DFT results

| compound | space group | case | functional | remark | e²Qq/h of ¹¹⁵In [MHz] |
|---|---|---|---|---|---|
| bixbyite In2O3 | Ia-3, No. 206 | Mo_In-F_i pair, charge 0, spin 1, on the In site with 6 O at a mean 2.19 Å, about C1 symmetry, nucleus: In with 6 O at 2.13 to 2.22 Å, 3.35 Å from the atom with the most spin | r2SCAN on HSE06 geometries | the sign means little, as η is near 1 | 121 |